Simulation summary

* reaction Ir(cod)(Cp)* → Ir(cyclo[CCH2CH2CHCHCH2CH2CH])(Cp)* + H* on Ir(211) precovered with 7.7 O per nm², 1.82 nm² cell, cod: 1,5-cyclooctadiene: harmonic transition-state theory on rev-vdW-DF2 (remark: this method missed its lab check on clean surfaces' barriers; the barrier may be too high, as the path starts above the reactants' lowest state; the barrier may be too low, as DFT didn't follow the whole path; any barrier to entering the layer is left out; DFT didn't follow the whole path; may be too fast, as any rise to the separated fragments isn't counted) log10 of the reaction probability per collision from the gas (300 °C, if the layer doesn't block it) -1.0
* formation of NH$_2$NH* and H* from N$_2$H$_4$* on the Rh(111) slab with Cp preadsorbed at a surface density of 1.9 nm⁻², 1.57 nm² surface supercell: harmonic transition-state theory on rev-vdW-DF2 (remark: this method missed its lab check on clean surfaces' barriers; any barrier to entering the layer is left out) log10 of the reaction probability per collision from the gas (300 °C, if the layer doesn't block it) -0.1
* AlI$_3$(ads) → AlI$_2$(ads) + I(ads) on Al-terminated Al$_3$Ti(110), CH$_3$CH(CH$_3$)O-precovered at 3.6 nm⁻², 1.4 nm² surface supercell: harmonic transition-state theory on RPBE//rev-vdW-DF2 (remark: the saddle has no imaginary mode on a rigid slab; the layer rearranges into a higher form than its reference, and a lower one may exist; any barrier to entering the layer is left out; may be too fast, as any rise to the separated fragments isn't counted) log10 of the reaction probability per collision from the gas (300 °C, if the layer doesn't block it) -21.0
* loss of one H atom from adsorbed CH$_3$OH to the Mo(110) surface, leaving CH$_3$O* and H*, at a CH$_2$CHCHCH$_2$ precoverage of 1.8 per nm², 1.12 nm² surface supercell: harmonic transition-state theory on rev-vdW-DF2 (remark: this method missed its lab check on clean surfaces' barriers; the layer has a lower arrangement that the search missed; any barrier to entering the layer is left out) log10 of the reaction probability per collision from the gas (300 °C, if the layer doesn't block it) 0.0
* Ru(0001) surface step CH$_3$CH(CH$_3$)OH(a) → CH$_3$CH(CH$_2$)OH(a) + H(a) (1.9 MeCp/nm² preadsorbed), 1.59 nm² surface supercell: harmonic transition-state theory on r²SCAN+rVV10//rev-vdW-DF2 (remark: the same calculation in rev-vdW-DF2 missed its lab check on clean surfaces' barriers; any barrier to entering the layer is left out; may be too fast, as any rise to the separated fragments isn't counted) log10 of the reaction probability per collision from the gas (300 °C, if the layer doesn't block it) -1.8
* dissociation step *Ni(PF$_3$)$_4$ → *Ni(PF$_3$)$_3$ + *PF$_3$ on the (110) facet of NiAl terminated by both Al and Ni: harmonic transition-state theory on r²SCAN+rVV10//rev-vdW-DF2 (remark: the same calculation in rev-vdW-DF2 missed its lab check on barriers) log10 of the reaction probability per collision from the gas (300 °C) -12.4
* C54-TiSi$_2$(111) surface step SiH$_3$Cl(a) → SiH$_2$Cl(a) + H(a) (Si-terminated, 4.4 CH$_3$CH(CH$_3$)O/nm² preadsorbed), 1.36 nm² surface supercell: harmonic transition-state theory on rev-vdW-DF2 (remark: this method missed its lab check on clean surfaces' barriers; the layer has a lower arrangement that the search missed; the surface itself rearranges; counts from the reactant's rearranged layer; the top may be too high, as its layer is in a higher form than the reactant's; the search may have missed a lower arrangement of the layer; any barrier to entering the layer is left out) log10 of the reaction probability per collision from the gas (300 °C, if the layer doesn't block it) -6.3
* the reaction Cu(P(CH3)3)(acac)* → Cu(P(CH3)3)* + acac* on Al-terminated θ-CuAl2(001) precovered with 5.5 CH3 per nm², 1.83 nm² cell, acac: acetylacetonate: harmonic transition-state theory on r²SCAN+rVV10//rev-vdW-DF2 (remark: the same calculation in rev-vdW-DF2 missed its lab check on clean surfaces' barriers; the surface itself rearranges; the layer rearranges into a higher form than its reference, and a lower one may exist; only an estimate, as no saddle converged; may be too fast, as any rise to the separated fragments isn't counted) log10 of the reaction probability per collision from the gas (300 °C, if the layer doesn't block it) 0.0
* reaction AlCl3* → AlCl2* + Cl* on Al-terminated γ-TiAl(110) precovered with 3.7 CH3CH(CH3)O per nm², 1.37 nm² surface supercell: harmonic transition-state theory on optB88-vdW//rev-vdW-DF2 (remark: the same calculation in rev-vdW-DF2 missed its lab check on clean surfaces' barriers; the layer rearranges into a higher form than its reference, and a lower one may exist; the search may have missed a lower arrangement of the layer; any barrier to entering the layer is left out; no saddle, as the path falls straight to the products; may be too fast, as any rise to the separated fragments isn't counted) log10 of the reaction probability per collision from the gas (300 °C, if the layer doesn't block it) 0.0
* reaction CoCp2* → Co(cyclo[CCHCHCHCH])(Cp)* + H* on Co/Si-terminated CoSi(100) precovered with 3.8 I per nm², 1.56 nm² surface supercell: harmonic transition-state theory on RPBE//rev-vdW-DF2 (remark: the search may have missed a lower arrangement of the layer; any barrier to entering the layer is left out; may be too fast, as any rise to the separated fragments isn't counted) log10 of the reaction probability per collision from the gas (300 °C, if the layer doesn't block it) -4.7
* the reaction NH3* → NH2* + H* on Ru/Si-terminated CsCl-type RuSi(110) precovered with 6.2 N per nm², 0.97 nm² cell: harmonic transition-state theory on r²SCAN+rVV10//rev-vdW-DF2 (remark: the same calculation in rev-vdW-DF2 missed its lab check on clean surfaces' barriers; the surface itself rearranges; any barrier to entering the layer is left out) log10 of the reaction probability per collision from the gas (300 °C, if the layer doesn't block it) -3.1
* reaction Ni(iPr-dad)2* → Ni(iPr-dad)* + iPr-dad* on Ni/Si-terminated NiSi(111) precovered with 1.3 N(CH3)2 per nm², 1.54 nm² cell, iPr-dad: 1,4-diisopropyl-1,4-diazabutadiene: harmonic transition-state theory on r²SCAN+rVV10//rev-vdW-DF2 (remark: the same calculation in rev-vdW-DF2 missed its lab check on clean surfaces' barriers; the barrier may be too high, as the path starts above the reactants' lowest state; any barrier to entering the layer is left out; DFT didn't follow the whole path; may be too fast, as any rise to the separated fragments isn't counted) log10 of the reaction probability per collision from the gas (300 °C, if the layer doesn't block it) 0.0